Cd2AgCCl in Imma, Ima2 ordering; PBE; hole mass (harmonic mean over directions): 1.161 m_e; shear modulus (Hill average): 22.48 GPa; Young's modulus (Hill average): 60.81 GPa; highest zone-centre vibration of the computed cell: 482.4 cm⁻¹; energy relative to the P4mm order: -6.087 meV/atom; Poisson's ratio (Hill average): 0.353